First-principles data

formula  space group  case  functional  remark  result
CoAuAg₂  Pmm2  in the unit cell of IrAuAg₂  optB88-vdW  doubtful  average electron speed at the Fermi level 2.331 10⁵ m/s
CoNiCuIn  F4̄3m  in the unit cell of CoNiCuAl  DFT-PBEsol  -  average electron speed at the Fermi level 2.755 10⁵ m/s; maximum spin magnetic moment on a single atom 0.000 μB
PtS  P63/mmc  -  DFT-PBEsol  doubtful  average electron speed at the Fermi level 4.242 10⁵ m/s
nickeline (nickel monoarsenide)  P6₃/mmc  -  DFT-PBEsol  doubtful  average electron speed at the Fermi level 5.440 10⁵ m/s